DFT results

Q: What does r2SCAN+rVV10 give for a freestanding (111)-oriented ZrO2 thin film 5 cation layers thick, cut from the ferroelectric orthorhombic Pca2_1 phase (polar axis c, with 1 × (O²⁻ added on the positive face and O²⁻ taken off on the negative face) per 46 Å² cell) (remark: not checked against measurements; includes the effect of the field from its faces' net charge)?
A: The half the slab's total excess 2D stress along the 7.17 Å lattice vector (tensile positive) is 5.55 N/m, the excess stress per surface transverse to the 7.17 Å cell edge (positive values tensile) is 2.36 N/m and the per-face excess shear stress magnitude along the 7.17 Å cell vector is 0.18 N/m.